DFT results

KLaZr2O6 in C2/m by HSE06+BSE -> 589 nm refractive index with excitonic contributions included 1.915